Calculated properties

We ran r²SCAN+rVV10 on zirconium tin oxide (ZrSnO$_{4}$) [P2/c] and found that its average volume per atom is 12.1 Å³/atom.